* monoclinic SrLa₃SbSe₄ (P2₁/m, No. 11): r2SCAN meta-GGA mean atomic volume 31 Å3/atom
* tetragonal Cu₃ZnBeO₅ (P4₂mc, No. 105): r²SCAN+U density 5.66 g/cm3, decomposition energy ΔEd (compound minus competing phases) 49 meV/atom
* Cs2AgMnCl6 (I4/mmm): HSE06 hybrid DFT mean atomic volume 29 Å3/atom
* rhombohedral YCo₃Ti₂N₄ (R3̄m, No. 166): r2SCAN meta-GGA magnetic moment per atom 0.0 μ_B/atom
* tetragonal GeS₂ (P4₂/nmc, No. 137): r²SCAN+rVV10 calculated electronic band gap 1.5 eV [experiment: GeS2 (phase not stated): band gap 3.4 eV]
* hexagonal FeOs₄AlB₂ (P6̄m2, No. 187): r2SCAN meta-GGA largest local moment 2.96 μ_B, net magnetization 0.00 T, absolute DOS spin polarization at EF 0.00 %, energy of the lowest non-ferromagnetic order relative to the ferromagnetic state -142 meV per magnetic atom
* monoclinic SrFeVO₅ (C2/c, No. 15): HSE06 hybrid DFT HSE06 mean altermagnetic band splitting 0.033 eV
* monoclinic CrHfNSe₂ (P2₁/m, No. 11): r²SCAN+rVV10 (remark: the magnetic order is undecided) magnetic moment per atom 0.6 μ_B/atom
* cubic Ba₂BiAlO₆ (Fm3̄m, No. 225): r2SCAN meta-GGA density 7.50 g/cm3, decomposition energy ΔEd (compound minus competing phases) 27 meV/atom, cohesive energy (E_coh) 5.15 eV per atom
* monoclinic Ca₄Y₄Mn₂Fe₃Zr₃O₂₄ (Cc, No. 9): HSE06 hybrid DFT calculated minimum direct band gap 2.40 eV
* rhombohedral Mg₂Ti₃O₈ (R3̄m, No. 166): HSE06 hybrid DFT calculated electronic band gap 4.2 eV
* B1 MgTe, spin-paired calculation: r2SCAN meta-GGA density 4.79 g/cm3, cohesive energy (E_coh) 2.98 eV per atom [experiment: MgTe (phase not stated): cohesive energy 132 kcal/mol (four-coordinate structure); MgTe (wurtzite, P63mc): density 3.85 g/cm³]
* trigonal Au₂SbI (P3̄, No. 147): r²SCAN+rVV10 mean atomic volume 29 Å3/atom
* half-Heusler LiMgBi: r2SCAN meta-GGA E_form -0.4 eV per atom
* triclinic LiCuZnIn₂Te₅ (P1, No. 1): r²SCAN+rVV10 mean atomic volume 30 Å3/atom
* tetragonal SrCoSb₂S₅ (I4/mcm, No. 140): r2SCAN meta-GGA mean atomic volume 23 Å3/atom
* triclinic V₆Si₂AsSe₆ (P1, No. 1): r2SCAN meta-GGA mean atomic volume 19 Å3/atom
* cubic La₂Nb₂O₇ (Fd3̄m, No. 227), u: 2.8, j: 0.48, double counting: following, bands: r2scan, kelvin: 600: r²SCAN+DMFT at 600 K with U = 2.8 eV and J = 0.48 eV share of the density of states projected onto magnetic ions at the poorer gap edge in dynamical mean-field theory (0 if there is no gap or a wide band sets it) 0.00 %
* monoclinic MgTaO (Cm, No. 8): r2SCAN meta-GGA E_form -1.9 eV per atom
* Cs4Li2Cu5GaF24 (P2/m): r²SCAN+U mean atomic volume 14 Å3/atom
* monoclinic GaHfBO₅ (P2₁/c, No. 14): r2SCAN meta-GGA mean atomic volume 11 Å3/atom
* trigonal HfZrTi₂Mn₈ (P3m1, No. 156): r2SCAN meta-GGA magnetic moment per atom 0.0 μ_B/atom
* L10 MnIr: r2SCAN meta-GGA magnetic moment per atom 0.0 μ_B/atom
* ZnZrN2 (I41/amd), (211) surface: r2SCAN meta-GGA specific surface energy 1.3 J/m^2
* NaLi3Sr2S4 (P4/nmm): HSE06 hybrid DFT calculated electronic band gap 3.5 eV
* rhombohedral Ti₂MoFe₆ (R3̄m, No. 166): r2SCAN meta-GGA density 7.37 g/cm3, decomposition energy ΔEd (compound minus competing phases) 84 meV/atom, cohesive energy (E_coh) 4.84 eV per atom, density of states at the Fermi level 0.70 per eV per atom
* Ti4Mn (P213): r2SCAN meta-GGA E_form 0.0 eV per atom
* rhombohedral TiCoZnSb₂ (R3m, No. 160): r²SCAN+rVV10 E_form -0.3 eV per atom
* tetragonal Ca₂CuIn (I4/mmm, No. 139): r2SCAN meta-GGA mean atomic volume 25 Å3/atom
* hexagonal FeOF (P6̄m2, No. 187): r²SCAN+U mean atomic volume 12 Å3/atom
* tetragonal Cu₂Fe₃S₃ (I4̄m2, No. 119), double counting: fixed, bands: pbesol, kelvin: 600: PBEsol+DMFT at 600 K with a fixed double counting, paramagnetic DMFT spectral gap in the paramagnetic state 0.0 eV, largest long-lived local moment along one axis in paramagnetic DMFT 2.78 μ_B, largest instantaneous local magnetic moment along one axis from DMFT 2.90 μ_B
* orthorhombic WFe₂CoP₂ (Pmn2₁, No. 31): revTPSS density 10.28 g/cm3, density of states at the Fermi level 0.73 per eV per atom